HfO2 in Pca21, C on O's site, on the O site with 4 Hf neighbours at a mean 2.18 Å, net spin 0 μB at charge +6 and 1 μB at charge +5, in a metastable form at charge +6 by DFT-r2SCAN (remark: it has rearranged away from the named sites; one charge is never the lowest (negative U); an unsure charge correction; a lower structure may be missing; such values missed their lab check) -> full width at half maximum of the emission band at 0 K for electron capture at charge +6 0.50 eV
4H-SiC in P63mc, interstitial Ru, net spin 1 μB at charge +1 and 0 μB at charge 0, in a metastable form at charge 0 by DFT-HSE06 (remark: one charge is never the lowest (negative U); a lower electronic state was found; such values missed their lab check) -> emission FWHM at 0 K for hole capture in charge state 0 0.36 eV